DFT results

r2SCAN+rVV10 run on SrTiO3 (110) (distorted by relaxation) on monolayer WS2 (remark: this method missed its lab check) finished: bulk electronic dielectric constant of the film material normal to the interface = 5.65